Calculated properties

Task: estimate the HSE06+SOC result for holes in tetragonal ZrHfON2 (I4mm, no. 107).
Answer: Seebeck coefficient at 900 K and a carrier concentration of 1e+18 cm⁻³ 775 μV K⁻¹, Seebeck coefficient at 900 K and a carrier concentration of 1e+19 cm⁻³ 577 μV K⁻¹, Seebeck coefficient at 900 K and a carrier concentration of 1e+20 cm⁻³ 378 μV K⁻¹ and Seebeck coefficient at 900 K and a carrier concentration of 1e+21 cm⁻³ 182 μV K⁻¹

Task: estimate the HSE06+SOC result for holes in tetragonal Ni4TiHf2Sb4 (I-42m, no. 121).
Answer: Seebeck coefficient at 900 K and a carrier concentration of 1e+18 cm⁻³ 100 μV K⁻¹, Seebeck coefficient at 900 K and a carrier concentration of 1e+19 cm⁻³ 427 μV K⁻¹, Seebeck coefficient at 900 K and a carrier concentration of 1e+20 cm⁻³ 300 μV K⁻¹ and Seebeck coefficient at 900 K and a carrier concentration of 1e+21 cm⁻³ 142 μV K⁻¹

Q: What does r2SCAN+SOC give for holes in rhombohedral InCdAsS (R3m, no. 160) (remark: The undoped crystal's own electrons and holes change the coefficient by 10 μV/K or more up to 10¹⁸ per cm³ at 600 K and up to 10¹⁹ at 900 K, and the second set's often at heavier doping and lower temperature too. Those values, of which some even have their sign reversed, hang on the gap, and on giving electrons and holes the same relaxation time. r2SCAN usually makes a gap too narrow. HSE06 gives these bands a gap of 0.80 eV)?
A: The Seebeck coefficient at 900 K and a carrier concentration of 1e+18 cm⁻³ is -5 μV K⁻¹, the Seebeck coefficient at 900 K and a carrier concentration of 1e+19 cm⁻³ is 377 μV K⁻¹, the Seebeck coefficient at 900 K and a carrier concentration of 1e+20 cm⁻³ is 227 μV K⁻¹ and the Seebeck coefficient at 900 K and a carrier concentration of 1e+21 cm⁻³ is 94 μV K⁻¹.

Task: estimate the r2SCAN+SOC result for holes in Y2AgP2O (C2/m) (remark: The undoped crystal's own electrons and holes change the coefficient by 10 μV/K or more up to 10¹⁹ per cm³ at 300 K, up to 10²⁰ at 600 K and up to 10²⁰ at 900 K, and the second set's often at heavier doping and lower temperature too. Those values, of which some even have their sign reversed, hang on the gap, and on giving electrons and holes the same relaxation time. r2SCAN usually makes a gap too narrow. HSE06 gives these bands a gap of 0.35 eV).
Answer: Seebeck coefficient at 900 K and a carrier concentration of 1e+18 cm⁻³ 3 μV K⁻¹, Seebeck coefficient at 900 K and a carrier concentration of 1e+19 cm⁻³ 20 μV K⁻¹, Seebeck coefficient at 900 K and a carrier concentration of 1e+20 cm⁻³ 137 μV K⁻¹ and Seebeck coefficient at 900 K and a carrier concentration of 1e+21 cm⁻³ 91 μV K⁻¹

Task: estimate the r2SCAN+SOC result for electrons in orthorhombic RhScZnO4 (Imma, no. 74).
Answer: Seebeck coefficient at 900 K and a carrier concentration of 1e+18 cm⁻³ -605 μV K⁻¹, Seebeck coefficient at 900 K and a carrier concentration of 1e+19 cm⁻³ -416 μV K⁻¹, Seebeck coefficient at 900 K and a carrier concentration of 1e+20 cm⁻³ -237 μV K⁻¹ and Seebeck coefficient at 900 K and a carrier concentration of 1e+21 cm⁻³ -131 μV K⁻¹

Task: estimate the r2SCAN+SOC result for electrons in orthorhombic Ga5As3S3 (Pmm2, no. 25).
Answer: Seebeck coefficient at 900 K and a carrier concentration of 1e+18 cm⁻³ -487 μV K⁻¹, Seebeck coefficient at 900 K and a carrier concentration of 1e+19 cm⁻³ -299 μV K⁻¹ and Seebeck coefficient at 900 K and a carrier concentration of 1e+20 cm⁻³ -151 μV K⁻¹

Task: estimate the HSE06+SOC result for electrons in monoclinic Ca3P2 (C2/m, no. 12).
Answer: Seebeck coefficient at 900 K and a carrier concentration of 1e+18 cm⁻³ -770 μV K⁻¹, Seebeck coefficient at 900 K and a carrier concentration of 1e+19 cm⁻³ -572 μV K⁻¹, Seebeck coefficient at 900 K and a carrier concentration of 1e+20 cm⁻³ -374 μV K⁻¹ and Seebeck coefficient at 900 K and a carrier concentration of 1e+21 cm⁻³ -179 μV K⁻¹

Task: estimate the r2SCAN+SOC result for holes in α-PtO2 (P-3m1, no. 164).
Answer: Seebeck coefficient at 900 K and a carrier concentration of 1e+18 cm⁻³ 851 μV K⁻¹, Seebeck coefficient at 900 K and a carrier concentration of 1e+19 cm⁻³ 656 μV K⁻¹, Seebeck coefficient at 900 K and a carrier concentration of 1e+20 cm⁻³ 458 μV K⁻¹ and Seebeck coefficient at 900 K and a carrier concentration of 1e+21 cm⁻³ 260 μV K⁻¹

Q: What does HSE06+SOC give for holes in tetragonal Sc2Cu2Ba3O5S2 (I4/mmm, no. 139)?
A: The Seebeck coefficient at 900 K and a carrier concentration of 1e+18 cm⁻³ is 699 μV K⁻¹, the Seebeck coefficient at 900 K and a carrier concentration of 1e+19 cm⁻³ is 500 μV K⁻¹, the Seebeck coefficient at 900 K and a carrier concentration of 1e+20 cm⁻³ is 302 μV K⁻¹ and the Seebeck coefficient at 900 K and a carrier concentration of 1e+21 cm⁻³ is 114 μV K⁻¹.

Task: estimate the HSE06+SOC result for electrons in orthorhombic Sc2KF7 (Cmmm, no. 65).
Answer: Seebeck coefficient at 900 K and a carrier concentration of 1e+18 cm⁻³ -785 μV K⁻¹, Seebeck coefficient at 900 K and a carrier concentration of 1e+19 cm⁻³ -587 μV K⁻¹, Seebeck coefficient at 900 K and a carrier concentration of 1e+20 cm⁻³ -390 μV K⁻¹ and Seebeck coefficient at 900 K and a carrier concentration of 1e+21 cm⁻³ -203 μV K⁻¹

Q: What does r2SCAN+SOC give for holes in scheelite-type ReAgO4 (remark: The holes are so heavy that they may hop rather than move in bands, which the calculation assumes)?
A: The Seebeck coefficient at 900 K and a carrier concentration of 1e+18 cm⁻³ is 871 μV K⁻¹, the Seebeck coefficient at 900 K and a carrier concentration of 1e+19 cm⁻³ is 673 μV K⁻¹, the Seebeck coefficient at 900 K and a carrier concentration of 1e+20 cm⁻³ is 474 μV K⁻¹ and the Seebeck coefficient at 900 K and a carrier concentration of 1e+21 cm⁻³ is 276 μV K⁻¹.

Q: What does HSE06+SOC give for holes in rhombohedral Ta2Sr3O8 (R-3m, no. 166)?
A: The Seebeck coefficient at 900 K and a carrier concentration of 1e+18 cm⁻³ is 854 μV K⁻¹, the Seebeck coefficient at 900 K and a carrier concentration of 1e+19 cm⁻³ is 656 μV K⁻¹, the Seebeck coefficient at 900 K and a carrier concentration of 1e+20 cm⁻³ is 457 μV K⁻¹ and the Seebeck coefficient at 900 K and a carrier concentration of 1e+21 cm⁻³ is 259 μV K⁻¹.

Task: estimate the r2SCAN+SOC result for holes in tetragonal AlInZnSe4 (I-4, no. 82).
Answer: Seebeck coefficient at 900 K and a carrier concentration of 1e+18 cm⁻³ 736 μV K⁻¹, Seebeck coefficient at 900 K and a carrier concentration of 1e+19 cm⁻³ 539 μV K⁻¹, Seebeck coefficient at 900 K and a carrier concentration of 1e+20 cm⁻³ 345 μV K⁻¹ and Seebeck coefficient at 900 K and a carrier concentration of 1e+21 cm⁻³ 174 μV K⁻¹

Q: What does HSE06+SOC give for electrons in rhombohedral SrNb2O11P2 (R-3m, no. 166)?
A: The Seebeck coefficient at 900 K and a carrier concentration of 1e+18 cm⁻³ is -771 μV K⁻¹, the Seebeck coefficient at 900 K and a carrier concentration of 1e+19 cm⁻³ is -573 μV K⁻¹, the Seebeck coefficient at 900 K and a carrier concentration of 1e+20 cm⁻³ is -380 μV K⁻¹ and the Seebeck coefficient at 900 K and a carrier concentration of 1e+21 cm⁻³ is -208 μV K⁻¹.

Task: estimate the HSE06+SOC result for holes in trigonal MoScLaO6 (P312, no. 149).
Answer: Seebeck coefficient at 900 K and a carrier concentration of 1e+18 cm⁻³ 843 μV K⁻¹, Seebeck coefficient at 900 K and a carrier concentration of 1e+19 cm⁻³ 645 μV K⁻¹, Seebeck coefficient at 900 K and a carrier concentration of 1e+20 cm⁻³ 446 μV K⁻¹ and Seebeck coefficient at 900 K and a carrier concentration of 1e+21 cm⁻³ 252 μV K⁻¹

Task: estimate the r2SCAN+SOC result for holes in orthorhombic SrLiSb (Pnma, no. 62) (remark: The undoped crystal's own electrons and holes change the coefficient by 10 μV/K or more up to 10¹⁸ per cm³ at 900 K, and the second set's often at heavier doping and lower temperature too. Those values hang on the gap, and on giving electrons and holes the same relaxation time. r2SCAN usually makes a gap too narrow. HSE06 gives these bands a gap of 1.01 eV).
Answer: Seebeck coefficient at 900 K and a carrier concentration of 1e+18 cm⁻³ 486 μV K⁻¹, Seebeck coefficient at 900 K and a carrier concentration of 1e+19 cm⁻³ 347 μV K⁻¹ and Seebeck coefficient at 900 K and a carrier concentration of 1e+20 cm⁻³ 175 μV K⁻¹